At the GGA-PBEsol level, FePtNi (space group P3m1) shows a formation energy of -0.04 eV per atom.
According to GGA-PBEsol, neutral antisite In on the As sublattice (site 1 of 3) in In2Al3P2As3 (space group R3m) (30-atom simulation cell) has a mean outward shift of the defect site's first shell of neighbours of 0.100 Å and a largest shift of a host atom of 0.353 Å.